## free-standing (001) slab of tetragonal (P42/nmc) HfO2 with 6 cation layers, orientation given for a 3.6 × 3.6 × 5.2 Å bulk cell, each surface carrying 3 adsorbed H2O per 25 Å²
r²SCAN on r²SCAN+rVV10 geometries results
remark: not checked against measurements; the film left that phase as it relaxed, and what it became depends on the search; some molecules are loosely bound and turn easily; sensitive to the arrangement of H
magnitude of the vacuum potential step across the slab: 0.04 eV